DFT results

Formula  Theory  Remark  Reaction energy with each species adsorbed separately [eV]
Si₂_ad → 2 Si_ad on Ru(101̄5)  RPBE//rev-vdW-DF2  not checked against measurements; an adsorbate's atoms are at most weakly bonded to each other  -0.23